Simulation summary

LDA (VWN) predicts that L12 PdCu₃ has a density of states within about 0.4 eV of the Fermi energy of 0.398 states/eV per atom.